Simulation summary

| Compound | Symmetry | System | Functional | Remark | Result |
|---|---|---|---|---|---|
| TaMo2S3Se3 | Cm | sheet, 1 layer | DFT-LDA | doubtful: it includes the strain energy of another functional's geometry | formation energy from the elements -0.9 eV per atom |
| Co₃Ni₂Si₁₀ | I4/mmm, #139 | - | SOGGA | - | formation energy from the elements -0.6 eV per atom |
| Mn₂Cr₃WB₈ | C2, #5 | - | PET-OMat-S (machine-learned potential) | - | formation energy from the elements -0.4 eV per atom |
| TaMo₃(110) slab | Fm3̄m, #225 | 13.4 Å slab | EAM (force field) | - | γ_surf 2.2 J/m² |
| Cd₂HgSe₂Te(112̄0) slab | P3m1, #156 | 8.8 Å slab | vdW-DF3-opt1 | doubtful: it includes the strain energy of another functional's geometry | γ_surf 0.3 J/m² |
| BaRh₂B₂ | I4/mmm, #139 | neutral Ba monovacancy, 25-atom supercell | GGA-PBEsol | - | average DOS within approximately ±0.4 eV of the Fermi level 0.303 states/eV per atom |
| Ca₄Au₅Si₃ | Cm, #8 | substitutional Ge on the Si site (site 3 of 3), 1 out of 9 | HSE | - | average DOS within approximately ±0.4 eV of the Fermi level 0.252 states/eV per atom |
| NiGeO₃(0001) slab | R3̄, #148 | 4.5 Å slab | GGA-PBEsol | - | magnetic moment per atom 0.4 μ_B/atom |